According to DFT (LDA), monoclinic SnC [P2/m, No. 10] has a computed band gap of 0.00 eV.

At the r2SCAN+rVV10 level, the (100) facet of monoclinic PdGeBi [C2/m, No. 12] (8.8 Å slab) shows a work function of 4.38 eV.

According to DFT-HSE06, a Ga_{In} center in hexagonal Y6FeIn2 [P-62m, No. 189] (1/6 substitution) (remark: doubtful: it includes the strain energy of another functional's geometry) has a substitution energy of 0.01 eV.

At the HSE06+D3(BJ) level, a Cr_{Re} center (next to 3 Re, 1 S, 3 Se and 2 Te) in triclinic ordered ReS0.5SeTe0.5 [P-1, No. 2] (1/12 substitution) shows a computed widest gap near the Fermi level of 0.529 eV, a computed gap between filled and empty levels of 0.529 eV, a net spin moment of the cell of 1 μB and a largest spin moment on one atom of 2.496 μB.